PET-MAD-S 1.6 (machine-learned potential) predicts that Hg$_{8}$SeTe$_{7}$ [P$\bar{4}$2m] has a lowest optical phonon at the zone centre (negative if imaginary) of 20.98 cm⁻¹, a mean lattice thermal conductivity at 300 K of 0.816 W/(m K), a lattice thermal conductivity across the c axis at 300 K of 0.854 W/(m K), a lattice thermal conductivity along the c axis at 300 K of 0.740 W/(m K) and a mean lattice thermal conductivity at 300 K with a single isotope of each element of 0.817 W/(m K).
DFT (LDA) predicts that dinickel germanide [P6$_{3}$/mmc] ((0001) plane strained biaxially by +1%) has a lowest optical phonon at the zone centre (negative if imaginary) of 89.89 cm⁻¹.
DFT-r2SCAN gives Cu$_{2}$GeSnY$_{2}$ [P$\bar{6}$m2] (cell parameters taken from La$_{2}$Cu$_{2}$GeSn) a lowest optical phonon at the zone centre (negative if imaginary) of 19.74 cm⁻¹.
DFT-PBEsol gives PtRh2Cu [Cmmm] a lowest optical phonon at the zone centre (negative if imaginary) of 92.83 cm⁻¹.
WC predicts that CuS$_{4}$SbTl$_{2}$ [I$\bar{4}$2m] has a lowest optical phonon at the zone centre (negative if imaginary) of 10.06 cm⁻¹.
rVV10 gives Mo$_{3}$SSe$_{3}$Te$_{2}$ [P3m1] a lowest optical phonon at the zone centre (negative if imaginary) of 12.45 cm⁻¹.
BEEF-vdW gives AgAuCs$_{2}$Te$_{2}$ [P$\bar{6}$m2] (ε_[0001] = +1%, uniaxial) a lowest optical phonon at the zone centre (negative if imaginary) of 27.25 cm⁻¹.
PET-OMat-S (machine-learned potential) gives SiTaTi [Fmmm] a lowest optical phonon at the zone centre (negative if imaginary) of 104.5 cm⁻¹.
SevenNet-l3i5 (machine-learned potential) gives HfO$_{3}$Zn [R$\bar{3}$] a lowest optical phonon at the zone centre (negative if imaginary) of 90.41 cm⁻¹.
DFT-PBEsol predicts that ZrPtGa [P63/mmc] has a lowest optical phonon at the zone centre (negative if imaginary) of 65.50 cm⁻¹.
PET-OMat-S (machine-learned potential) predicts that Cd$_{2}$Mg$_{2}$S$_{3}$Se [Pmm2] has a lowest optical phonon at the zone centre (negative if imaginary) of 44.97 cm⁻¹.
PET-OMat-S (machine-learned potential) predicts that BiK$_{2}$Mg$_{2}$Sb [P4mm] has a lowest optical phonon at the zone centre (negative if imaginary) of 60.89 cm⁻¹, a mean lattice thermal conductivity at 300 K of 1.837 W/(m K), a lattice thermal conductivity across the c axis at 300 K of 2.415 W/(m K), a lattice thermal conductivity along the c axis at 300 K of 0.681 W/(m K) and a mean lattice thermal conductivity at 300 K with a single isotope of each element of 1.858 W/(m K).